Computed values

[r2SCAN meta-GGA] ScInSn2Al2O8 in Pm, no. 6, at a pressure of 3 GPa (remark: doubtful): hole mass (harmonic mean over directions) = 1.216 m_e
[DFT (PBEsol)] MgZn3O4 in Cm, no. 8, +1.8% shear, axes [010] and [100]: energy relative to the unstrained cell = 0.468 meV/atom, shear stress = 0.708 GPa